Computed values

Calculations on tetragonal Ni₇PtSi₄ (#121) with PET-OMat-S (machine-learned potential) (remark: doubtful) yield a ΔE_mix vs. I4/mmm Pt₂Si and I4/mmm Ni₂Si of 0.337 meV per atom.